First-principles data

compound, case, theory, remark, result
gas-phase reaction PH2(SH) → PH + H2S, -, CCSD(T)//PBE0-D3(BJ), not checked against measurements, 298 K reaction enthalpy 210.4 kJ mol⁻¹
the gas-phase reaction SnH3(vinyl) → SnH2 + C2H4, -, ωB97M-V//PBE0-D3(BJ), not checked against measurements, "298 K reaction enthalpy 58.0 kJ mol⁻¹; ΔG (298 K, 1 bar) 18 kJ mol⁻¹; ΔG (500 K, 1 bar) -10 kJ mol⁻¹; ΔG (700 K, 1 bar) -36 kJ mol⁻¹"
gas-phase oxidative addition Pt(acac)2 + H2O → PtH(acac)2(OH), acac: acetylacetonate, ωB97M-V//ωB97X-D3(BJ), "this method missed its lab check on transition metals' reaction enthalpies; a species has a lower, rearranged form", ΔH_r(T = 298 K) 108.5 kJ mol⁻¹; Gibbs free energy of the products relative to the reactants at 100 °C and 1 bar 158.9 kJ mol⁻¹; Gibbs free energy of the products relative to the reactants at 200 °C and 1 bar 172.7 kJ mol⁻¹; Gibbs free energy of the products relative to the reactants at 300 °C and 1 bar 186.3 kJ mol⁻¹; Gibbs free energy of the products relative to the reactants at 400 °C and 1 bar 199.8 kJ mol⁻¹
gas-phase reaction P(NHtBu)3 → P(NH2)(NHtBu)2 + Me2C=CH2, -, ωB97M-V//PBE0-D3(BJ), not checked against measurements, "298 K reaction enthalpy 66.7 kJ mol⁻¹; ΔG (298 K, 1 bar) 5 kJ mol⁻¹; ΔG (500 K, 1 bar) -39 kJ mol⁻¹; ΔG (700 K, 1 bar) -83 kJ mol⁻¹"
the gas-phase reaction CO → C + O, -, r2SCAN+rVV10//PBE0-D3(BJ), not checked against measurements, ΔH_r(T = 298 K) 1062.3 kJ mol⁻¹
gas-phase silylation Ir(CH2CHCHCH2)Cp + SiH4 → Ir(CH2CHCHCH2)(SiH3) + CpH, -, PBE0-D3(BJ)//ωB97X-D3(BJ), not checked against measurements, ΔH_r(T = 298 K) 197.0 kJ mol⁻¹
gas-phase reaction SnH3(vinyl) → SnH4 + C2H2, -, ωB97M-V//PBE0-D3(BJ), not checked against measurements, "298 K reaction enthalpy 152.5 kJ mol⁻¹; ΔG (298 K, 1 bar) 118 kJ mol⁻¹; ΔG (500 K, 1 bar) 94 kJ mol⁻¹; ΔG (700 K, 1 bar) 70 kJ mol⁻¹"
Zn(C₂H₄)(C₂H₅) + HCl abstraction channel of the gas-phase Cl + Zn(C₂H₅)₂ reaction, -, CCSD(T)//ωB97X-D3(BJ), -, ΔH_r(T = 298 K) -37.9 kJ mol⁻¹
metathesis reaction NiCl₂ + AlH₃ → NiHCl + AlH₂Cl in the gas phase, -, ωB97M-V//ωB97X-D3(BJ), not checked against measurements, ΔH_r(T = 298 K) -21.5 kJ mol⁻¹; Gibbs free energy of the products relative to the reactants at 100 °C and 1 bar -33.0 kJ mol⁻¹; Gibbs free energy of the products relative to the reactants at 200 °C and 1 bar -36.7 kJ mol⁻¹; Gibbs free energy of the products relative to the reactants at 300 °C and 1 bar -40.4 kJ mol⁻¹; Gibbs free energy of the products relative to the reactants at 400 °C and 1 bar -44.2 kJ mol⁻¹
the gas-phase oxidative addition Co(CO)3 + SiH4 → CoH(SiH3)(CO)3, -, PW6B95-D3(BJ)//ωB97X-D3(BJ), the same calculation in ωB97M-V missed its lab check on transition metals' reaction enthalpies; the bond is only partly broken in the product, ΔH_r(T = 298 K) -42.3 kJ mol⁻¹
the gas-phase reaction CHF3 → CF3 + H, -, r2SCAN-D4//PBE0-D3(BJ), not checked against measurements, ΔH_r(T = 298 K) 419.9 kJ mol⁻¹
gas-phase reaction cyclo[C(CH3)(SiCl3)CHCHCHCH] → MeCp + SiCl3, -, optB88-vdW//PBE0-D3(BJ), not checked against measurements, ΔH_r(T = 298 K) 266.6 kJ mol⁻¹
the gas-phase oxidative addition PtCl2(CO) + N2H4 → Pt(NH2)2Cl2(CO), -, PBE0-D3(BJ)//ωB97X-D3(BJ), the same calculation in ωB97M-V missed its lab check on transition metals' reaction enthalpies, ΔH_r(T = 298 K) -25.6 kJ mol⁻¹
the gas-phase reaction GaH2(nPr) → GaH + C3H8, -, ωB97M-V//PBE0-D3(BJ), not checked against measurements, "298 K reaction enthalpy 40.1 kJ mol⁻¹; ΔG (298 K, 1 bar) 3 kJ mol⁻¹; ΔG (500 K, 1 bar) -22 kJ mol⁻¹; ΔG (700 K, 1 bar) -46 kJ mol⁻¹"
gas-phase reaction Ga(nBu)Cl2 → GaHCl2 + C4H8, C4H8: 1-butene, PBE0-D3(BJ), not checked against measurements, 298 K reaction enthalpy 132.7 kJ mol⁻¹; reaction entropy at a temperature of 298 K and a pressure of 1 bar 168 J/(mol K)
gas-phase reaction HN(CH3)2 + cyclo[OSiH2OSiH2OSiH2OSiH2] → CH3N(CH3)SiH2OSiH2OSiH2OSiH2OH, second reactant: a molecular model of a siloxane ring of four Si; surface modeled: silica, r2SCAN-D4//ωB97X-D3(BJ), not checked against measurements, ΔH_r(T = 298 K) 27.0 kJ mol⁻¹
gas-phase reaction WHCl4 → WCl3 + HCl, -, ωB97M(2)//PBE0-D3(BJ), not checked against measurements, 298 K reaction enthalpy 131.9 kJ mol⁻¹
gas-phase addition of H₂ to MoO₂F₂ to form Mo(OH)₂F₂, -, PBE0-D3(BJ)//ωB97X-D3(BJ), not checked against measurements, ΔH_r(T = 298 K) 40.5 kJ mol⁻¹
gas-phase reaction As(OiPr)3 → As(OH)(OiPr)2 + propene, -, CCSD(T)//PBE0-D3(BJ), not checked against measurements, 298 K reaction enthalpy 60.1 kJ mol⁻¹
gas-phase reaction Rh(MeCp)(C2H4)2 + NH3 → Rh(NH2)(C2H4)2 + MeCpH, -, CCSD(T)//PBE0-D3(BJ), not checked against measurements, 298 K reaction enthalpy 219.3 kJ mol⁻¹
gas-phase reaction Hf(OEt)4 → HfH(OEt)3 + MeCHO, -, r2SCAN-D4//PBE0-D3(BJ), not checked against measurements, 298 K reaction enthalpy 224.8 kJ mol⁻¹
the gas-phase reaction GeCl3(NHiPr) → GeHCl3 + HN=CMe2, -, PBE0-D3(BJ), not checked against measurements, 298 K reaction enthalpy 107.8 kJ mol⁻¹; reaction entropy at a temperature of 298 K and a pressure of 1 bar 169 J/(mol K)
gas-phase reaction Co(iPr-amd)2 + H2O → Co(OH)(iPr-amd) + HiPr-amd, "iPr-amd: N,N'-diisopropylacetamidinato", ωB97M(2)//PBE0-D3(BJ), not checked against measurements, 298 K reaction enthalpy 73.6 kJ mol⁻¹
gas-phase reaction Al(CH3)2Cl → Al(CH3) + CH3Cl, -, CCSD(T)//PBE0-D3(BJ), not checked against measurements, ΔH_r(T = 298 K) 344.5 kJ mol⁻¹